DFT results

* PdLaSbO$_6$ (space group P312): r2SCAN (remark: signs depend on the cell's orientation) nonlinear optical coefficient d$_{22}$ 11.2 pm/V
* ZnCr2VO6 (space group P1): r2SCAN+U and HSE06 (remark: signs depend on the cell's orientation) piezoelectric coefficient d$_{21}$ -2.1 pC/N, piezoelectric coefficient d$_{22}$ 3.3 pC/N, piezoelectric coefficient d$_{23}$ -0.5 pC/N, piezoelectric coefficient d$_{24}$ -7.2 pC/N, piezoelectric coefficient d$_{25}$ 0.9 pC/N, piezoelectric coefficient d$_{26}$ -3.4 pC/N